DFT results

PF3 adsorbed on the Al/Rh-terminated (110) surface of RhAl precovered with Al at 11.9 nm⁻², in-plane cell area 1.01 nm² | RPBE//rev-vdW-DF2 (remark: the same calculation in rev-vdW-DF2 missed its lab check on clean surfaces) | adsorption energy (negative if bound): 0.16 eV | change in adsorption energy from the clean surface (positive if weaker): 1.35 eV
zinc-blende InP (F-43m), Be on In's site next to Sn on In's site, in its lowest form at each charge | HSE | change in formation energy at a hydrostatic volume change of -1.5% (charge 0): -168 meV | change in formation energy at a hydrostatic volume change of +1.5% (charge 0): 158 meV | change in formation energy at -2% biaxial strain in the (001) plane in the most favourable orientation (charge 0): -213 meV | change in formation energy at +2% biaxial strain in the (001) plane in the most favourable orientation (charge 0): 195 meV | change in formation energy at -1% strain under uniaxial stress along [110] in the most favourable orientation (charge 0): -52 meV | change in formation energy at +1% strain under uniaxial stress along [110] in the most favourable orientation (charge 0): 48 meV